First-principles data

At the rev-vdW-DF2 level, the Ag-Pd compound Ag3Pd5 [Cm] (remark: doubtful: it includes the strain energy of another functional's geometry) shows a total-energy difference E − E(ordered Imm2) of -5.058 meV/atom.
According to MACE-MPA-0 (machine-learned potential), BaSrZr2O6 [Pmma] (Pmma order with 33% unlike pairs) has a total-energy difference E − E(ordered Imm2) of -0.245 meV/atom.
At the hybrid DFT (HSE06) level, Cd2SnZn2Te5 (cadmium tin zinc telluride) [Cc] (remark: doubtful: it includes the strain energy of another functional's geometry) shows a total-energy difference E − E(ordered Imm2) of -1.918 meV/atom.
At the SCAN level, In2AsPS6 [Pmmm] (remark: doubtful: it includes the strain energy of another functional's geometry) shows a total-energy difference E − E(ordered Imm2) of 0.570 meV/atom.
According to HISS, CsTlTcFCl5 [P4mm] (remark: doubtful: it includes the strain energy of another functional's geometry) has a total-energy difference E − E(ordered Imm2) of -7.192 meV/atom.
At the SCAN level, copper germanium sulfide [Cm] (Cm ordering) (remark: doubtful: it includes the strain energy of another functional's geometry) shows a total-energy difference E − E(ordered Imm2) of 84.21 meV/atom.
According to DFT-PBEsol, Na3BrI2 [Cc] (56% unlike-species pairs, P1 ordering) has a total-energy difference E − E(ordered Imm2) of -0.582 meV/atom.
At the GFN1-xTB (tight binding) level, W2SSe3 [P3m1] shows a total-energy difference E − E(ordered Imm2) of 7.830 meV/atom.
At the PBEsol+D3(BJ) level, Li2SnTe3 (lithium tin telluride) [Cc] (remark: doubtful: it includes the strain energy of another functional's geometry) shows a total-energy difference E − E(ordered Imm2) of -2.298 meV/atom.
According to r2SCAN+SOC, the Mg-Zr-Ta compound Mg5ZrTa3 [C2/c] (remark: doubtful: it includes the strain energy of another functional's geometry) has a total-energy difference E − E(ordered Imm2) of 0.301 meV/atom.
At the MS2 level, NbVN2 (niobium vanadium nitride) [P-6m2] (remark: doubtful: it includes the strain energy of another functional's geometry) shows a total-energy difference E − E(ordered Imm2) of 11.34 meV/atom.
According to MS-PBEl, HfNbCrN3 (hafnium niobium chromium nitride) [C2/m] (remark: not the ground state; doubtful: it includes the strain energy of another functional's geometry) has a total-energy difference E − E(ordered Imm2) of -8.087 meV/atom.
At the DFT (LDA) level, Nb2W2CN2 [C2] (C2 order) (remark: doubtful: it includes the strain energy of another functional's geometry) shows a total-energy difference E − E(ordered Imm2) of -11.87 meV/atom.
According to DFT (LDA), Ge2SnSSe2 [C2] (50% unlike-species pairs, C2 ordering) (remark: doubtful: it relaxed to a cell whose proportions differ from the given one's by over 8%) has a total-energy difference E − E(ordered Imm2) of -2.011 meV/atom.
At the hybrid DFT (HSE06) level, Rb2PdSSe [C2/m] (100% unlike-species pairs, C2/m ordering) shows a total-energy difference E − E(ordered Imm2) of 0.952 meV/atom.
According to PET-OMat-S (machine-learned potential), the Ba-Sr-Ca-Zn compound Ba5Sr3Ca2Zn2 [I4mm] (29% unlike-species pairs, I4mm ordering) has a total-energy difference E − E(ordered Imm2) of 4.005 meV/atom.